Calculated properties

## substitutional Zr on the W site with an adjacent H adatom in freestanding single-layer 2H-WS2
rev-vdW-DF2 results
remark: the same atoms are lower as another defect; not checked against measurements
pairing energy (neutral pair from neutral constituents, positive if bound): 1.52 eV

## substitutional Zr on the Mo site with an adjacent H adatom in freestanding single-layer 2H-MoS2
HSE results
remark: the same atoms are lower as another defect; not checked against measurements
pairing energy (neutral pair from neutral constituents, positive if bound): 1.57 eV